DFT results

Crystal	Space group	Case	Method	Remark	Result
polar Pca2₁ HfO2 containing Dy on 18.8% of cation sites together with compensating O-site vacancies on 4.69% of O sites	-	stress-free, one quasi-random Hf26Dy6O61 cell, single domain, axis 1 the long one and 3 along the polarization as counted from fluorite	r²SCAN	not checked against measurements; the polar phase is strongly distorted	piezoelectric coefficient d33 -0.6 pm/V; piezoelectric coefficient d31 0.5 pm/V; piezoelectric coefficient d32 -0.7 pm/V; piezoelectric coefficient d15 3.7 pm/V; piezoelectric coefficient d24 8.7 pm/V; piezoelectric strain coefficient d33,f of a laterally clamped film, along c -0.57 pm/V
single Mn adatom on the Cu(100) surface	-	-	transition-state theory on RPBE with r2SCAN+rVV10's prefactor	the same calculation in r2SCAN+rVV10 missed its lab check on barriers	k_hop per path along the easiest direction (T = 25 °C) 410000 s⁻¹; k_hop per path along the easiest direction (T = 100 °C) 1e+07 s⁻¹; k_hop per path along the easiest direction (T = 250 °C) 3.8e+08 s⁻¹; k_hop per path along the easiest direction (T = 400 °C) 2.9e+09 s⁻¹
gas-phase reaction AlH2(CH2CHCH2) → AlH(CH2CHCH2) + H	-	-	optB88-vdW//PBE0-D3(BJ)	not checked against measurements	ΔH_rxn at 298 K 332.3 kJ/mol
Al(CH3) adlayer on the Rh(111) surface	-	1.01 nm² cell	rev-vdW-DF2	-	surface work function at 7.0 adsorbates/nm² 4.54 eV; mean net charge per adsorbate from Bader analysis, coverage 7.0 per nm² 1.24 e; surface work function at 7.9 adsorbates/nm² 4.52 eV; mean net charge per adsorbate from Bader analysis, coverage 7.9 per nm² 1.24 e; surface work function at 8.9 adsorbates/nm² 4.54 eV; mean net charge per adsorbate from Bader analysis, coverage 8.9 per nm² 1.22 e
hydroxylated monoclinic ZrO2(-111), with 4.5 bridging OH per nm²	-	reaction O-H* + Hf(NMe2)4 → O-Hf(NMe2)3* + HNMe2 (Hf(NMe2)4 = tetrakis(dimethylamido)hafnium) at a full inhibitor layer of butanethiol (bound by BuSH + OH* → C4H9S* + H2O; 3.0 per nm²), less one molecule per cell,, 1.33 nm² cell, gas at 10 Pa	transition-state theory on optB88-vdW//r2SCAN+rVV10	not checked against measurements; an unconfirmed saddle; with estimated vibrations	activation energy for reaction out of the adsorbed state from the Arrhenius equation at 250 °C 0.74 eV; log10 of the forward rate constant from the adsorbed state (s⁻¹) at 250 °C 5.9; base-10 logarithm of the reverse rate coefficient in s⁻¹ at 250 °C 9.2; log10 of the reactive uptake coefficient at 250 °C -5.3
wurtzite AlN	P63mc	interstitial Ni, charge +2, 2 unpaired electrons, no free-carrier scattering, 1e20 defects/cm³, averaged over directions	PBEsol (partly with r2SCAN force constants) + T-matrix and Boltzmann transport	the same calculation in r2SCAN missed its lab check on dopants that give free carriers; the defect's scattering is probably a little low; leaves out scattering by the defect's spin or reorientation	lattice thermal conductivity κL at room temperature with the defect modeled as a massless force-constant perturbation 196 W/(m·K)
gaseous As(OEt)2	-	name: diethoxoarsenic	binary-encounter-Bethe (BEB) theory on Hartree-Fock orbitals with an ωB97M-V threshold	not checked against measurements	⟨σ_ion v⟩ for Maxwellian electrons at kT_e = 2 eV 4.8e-16 m³/s; ⟨σ_ion v⟩ for Maxwellian electrons at kT_e = 3 eV 3.2e-15 m³/s; ⟨σ_ion v⟩ for Maxwellian electrons at kT_e = 5 eV 2e-14 m³/s; ⟨σ_ion v⟩ for Maxwellian electrons at kT_e = 10 eV 1.1e-13 m³/s
CuAu-ordered GaAlAs2	-	Pt dopant on a Ga site (Pt_Ga), an ordered alloy	DD-RSH-CAM	-	lowest stable defect charge state -2 e